DFT results

gaseous GeOCl, name: chlorooxogermanium by r²SCAN-D4//ωB97X-D3(BJ) (remark: not checked against measurements) => vertical IP 10.49 eV, AIE 9.58 eV, EA (vertical) 2.89 eV, adiabatic electron affinity 3.31 eV, anion VDE 3.62 eV
balanced reaction Mo(CH2CHCHCH2)3(g) + 3 CH3CH(CH3)OH(g) ⟶ Mo(s) + 6 C2H4(g) + 3 CH3C(CH3)O(g) by CCSD(T) with measured sublimation enthalpies => heat of reaction at 298 K (ΔH) 1.36 eV
InGaZnO4 quenched into the amorphous state at 270 K ps⁻¹, Zn atom (bonded to 3 O and 1 H; to 4 O without the defect; 1.66 Å from the defect) at an O vacancy holding one H (charge -1; as H on metal; the missing O was bonded to 1 In and 3 Zn; nearest metals In at 1.6 Å, In at 1.8 Å, Zn at 2.0 Å, Zn at 3.6 Å and In at 3.9 Å) by r2SCAN (remark: such values missed their lab check; a learned potential made the glass; metals trap two of the electrons, and in HSE06 such forms are almost never as stable as charge +1; includes a lasting rearrangement of the glass) => ⁶⁷Zn quadrupolar coupling constant C_Q 20.7 MHz, electric-field-gradient (EFG) asymmetry η 0.51
a-In–Ga–Zn–O with cation ratio In:Ga:Zn = 5:1:3, O atom (bonded to 3 In and 1 Zn at 2.06 to 2.27 Å), quenched, defect-free, sample ID 3 by HSE06 on r²SCAN geometries (remark: such values missed their lab check; a learned potential made the glass) => nuclear quadrupole coupling constant C_Q of ¹⁷O 2.76 MHz
gaseous W(CO)2(NH3)⁻, doublet, anion of: amminedicarbonyltungsten by ωB97M-V//ωB97X-D3(BJ) => ΔE_elec (quartet − doublet) 0.19 eV
α-Al2O3 (R-3c), Ca on Al's site, net spin 3 μB at charge +2 and 2 μB at charge +1 by HSE06 (remark: the spin is unsure; from an extrapolated curve; such values missed their lab check) => E_rel (q = +2, from the q = +1 geometry) 1.13 eV, SHR in charge state +2, from the geometry of charge state +1 18
gaseous AlClBr2⁺, doublet, cation of: dibromochloroaluminium by ωB97X-D3(BJ) => Al partial atomic charge (Hirshfeld) 0.65 e, Cl partial atomic charge (Hirshfeld) -0.04 e, Hirshfeld charge on each Br atom 0.20 e, spin population (Hirshfeld) of the aluminum atom 0.01, spin population (Hirshfeld) of the chlorine atom 0.00, Hirshfeld spin density on each bromine atom 0.50
2H-tungsten(IV) sulfide, Ba(W) center by DD-RSH-CAM (remark: this charge state isn't settled) => r_min(Ba–S), charge state q = -3 2.74 Å, off-centre displacement of the Ba atom at charge -3 0.04 Å
pristine W(110), tetrakis(dimethylamido)hafnium adsorbed on a full inhibitor layer of 1,2-ethanedithiol (bound by ethanedithiol → C2H4* + 2 S* + H2; 2.0 per nm²), in-plane cell area 1.48 nm², pressure of the gas 10 Pa by transition-state theory on rev-vdW-DF2//r²SCAN+rVV10 (remark: not checked against measurements; the inhibitors move aside, over an unknown barrier; with estimated vibrations) => log10 θ_mol,eq (fractional, non-reactive) at 250 °C -10.6
Ru5Si3 (Pbam), at the r2SCAN equilibrium geometry, lattice constants ordered c < a < b by LAK => areal ballistic conductance for transport normal to the (111) plane 0.540 ×10¹⁵ S/m²
CH2CHCCH on Co/Si-terminated CoSi2(110) by rev-vdW-DF2 => zero-point energy change on adsorption (ΔZPE) 0.07 eV, net charge of the adsorbed species by Bader analysis -1.51 e, ΔΦ (after minus before adsorption) at one adsorbate per 1.21 nm² -0.40 eV, highest harmonic vibrational frequency of the adsorbate 3102 cm⁻¹
dissociative ionization of gaseous Mo(OH) to Mo + OH⁺ + 2 e⁻ by electron impact by CCSD(T)//ωB97X-D3(BJ) (remark: not checked against measurements) => 0 K thermochemical threshold energy 16.50 eV
second transition state in the aqueous cleavage of the Si-H bond of Si(OH)F2-H by F⁻, 3 further explicit waters, etchant at 1 mol/L, associative path; at this point: Si-O forms, Si-H breaks and 3 H transfers by ωB97M-V/SMD//B3LYP-D4 => bond order (Wiberg) of the Si–H linkage to the departing fragment 0.45, IAO atomic charge at the Si centre 1.82 e, charge of the departing H atom in the intrinsic atomic orbital basis -0.30 e, Wiberg bond index of the forming Si–O bond 0.54
free-standing (-111) slab of monoclinic (P21/c) Hf0.5Zr0.5O2 with 3 cation layers, Hf and Zr ordered on alternating planes, unpassivated by r²SCAN+rVV10 (remark: not checked against measurements; the k-mesh can miss a band edge) => χ (bulk CBM, two-surface average) 2.94 eV
gas-phase reaction SbH2(NMe2) → SbH + HNMe2 by transition-state theory on PBE0-D3(BJ) (remark: not checked against measurements; the products need a change of spin) => log10 of the high-pressure-limit unimolecular rate constant k∞ in s⁻¹ at 200 °C -4.5, log10 of the high-pressure-limit unimolecular rate constant k∞ in s⁻¹ at 300 °C -1.4, log10 of the high-pressure-limit unimolecular rate constant k∞ in s⁻¹ at 400 °C 0.8
Si-C bond breaking by aqueous F⁻/NH4⁺ etchant in the Si(OSiH3)3-CH3 cluster model of low-k carbon-doped oxide, 3 more waters included explicitly, 1 mol dm⁻³ etchant with its components already associated, proceeds directly with no adduct by r²SCAN-D4/SMD//B3LYP-D4 (remark: this method missed its lab check) => free energy of the pre-reaction complex with respect to the isolated reactants at 25 °C 31.9 kJ mol⁻¹, Gibbs energy of the transition state relative to the separated reactants (Si-F forms, Si-C breaks and H transfer, 25 °C) 172.4 kJ/mol, G_rel of the product complex (25 °C, reference: infinitely separated reactants) -66.2 kJ mol⁻¹